With DFT-PBE, we obtain for a (110) film of NiZn (about 8 Å thick, with Hg for the outermost Zn) a density of states within about 0.2 eV of the Fermi level of 0.610 states/eV per atom.

Calculations on B(C) in Ti₂CN in I4₁/amd (25% B) with DFT-r2SCAN yield a density of states within about 0.4 eV of the Fermi level of 0.272 states/eV per atom.

With DFT-PBEsol, we obtain for KNaAlGaTe₄ in I222 a formation energy of -0.7 eV/atom.

With r2SCAN+D3(BJ), we obtain for WMoS₂Te₂ in Cm a volume of 22 Å³/atom.

Calculations on a (100) film of WGeSi (about 8 Å thick, with Pt for the outermost Ge) with DFT-PBEsol yield a density of states within about 0.2 eV of the Fermi level of 0.736 states/eV per atom.

With DFT-PBEsol, we obtain for Ge(Ga) in GaBP₂ in P3m1 (1 in 9) a substitution energy of 1.1 eV.

With DFT-PBE, we obtain for the (112̄0) surface plane of LiGaSe₂ in R3m (4.1 Å film) an ionization energy of 6.3 eV.

Calculations on SnSiO₄ in Cmmm with PBE0 yield a theoretical widest gap near the Fermi level of 4.393 eV and a theoretical gap between filled and empty levels of 4.393 eV.